Computed values

Calculations on MnNi₆Pt (space group P4/mmm, no. 123) with PBEsol (remark: doubtful) yield a density of 11.12 g/cm³, a mean distance to the nearest neighbour of 2.486 Å, a lattice constant a of 3.554 Å, a lattice constant c of 7.118 Å and a mean distance from the Ni site to its 12 nearest neighbours of 2.514 Å.
Calculations on ZrWSi₄ (space group P2, no. 3) with PBEsol yield a formation energy of -0.51 eV per atom.
With PBE0@PBE, we obtain for a 2D sheet of MoSSe (under an in-plane biaxial strain of +2%) a computed band gap of 2.56 eV.
Calculations on alpha-aluminium oxide (space group R3̄c, no. 167) (-3.6% biaxial strain parallel to (0001)) with GW (G0W0@PBE) yield a computed smallest direct gap of 9.273 eV. When unstrained Al2O3 (α (sapphire), R-3c) is measured, the band gap is 8.8 eV.
Calculations on CsCl-type ruthenium monosilicide (space group Pm3̄m, no. 221) (-4.5% strain along the [001] axis, no transverse cell relaxation) with RPBE (remark: without LO-TO splitting) yield a highest zone-center phonon frequency of 259 cm⁻¹.
With PBEsol, we obtain for TaWCo₆ (space group P6̄m2, no. 187) (-1.2% uniaxial deformation along [112̄0]) a density of states within about 0.2 eV of the Fermi level of 0.950 states/eV per atom, an energy relative to the unstrained cell of 2.253 meV/atom and a uniaxial stress, positive in tension of -5.103 GPa.
Calculations on Hf₂RuSiO₈ (space group P4̄m2, no. 115) (at 1.5 GPa) with MACE-MPA-0 (machine-learned potential) yield a volume of 10.5 Å³ per atom.
Calculations on SiC₃ (space group R3m, no. 160) (-0.75% biaxial strain parallel to (0001)) with SevenNet-0 (machine-learned potential) yield an energy relative to the unstrained cell of 1.862 meV/atom and a mean in-plane stress, positive in tension of -4.938 GPa.
Calculations on ordered W₀.₅Mo₀.₅N (space group P6₃/mmc, no. 194) (+1% uniaxial deformation along [11̄00]) with LDA yield a volume of 9.8 Å³ per atom.
Calculations on Ga2Al3Sb5 (space group I-4m2) (at 6 GPa) with PBE+D3 yield a computed band gap of 0.81 eV.
Calculations on Ca2AlNbO6 (space group P4/mmm) (on the lattice of Sr2AlNbO6) with PBEsol yield a mean distance to the nearest neighbour of 2.061 Å and a mean distance from the Ca site to its 12 nearest neighbours of 2.779 Å.
With PBE, we obtain for CdMnSe₂ (space group R3m, no. 160) a formation energy of -0.48 eV per atom.
With r²SCAN, we obtain for NiCu₃ (space group Cmmm, no. 65) (at 6 GPa) a volume of 10.9 Å³ per atom.
With PBEsol, we obtain for MgCo₆Ga₆ (space group P6/mmm, no. 191) a net magnetic moment of 0.25 μB per atom.
Calculations on Bi2Sb4Te9 (space group P-3m1) (-1.5% biaxial strain in the (0001) plane) with HSE06 yield a computed band gap of 0.56 eV.
With SevenNet-0 (machine-learned potential), we obtain for MgO (magnesia) (space group F4̄3m, no. 216) an elastic Debye temperature of 590.5 K. Experimentally, MgO (cubic, Fm-3m) has a Debye temperature of 950 K (single crystal).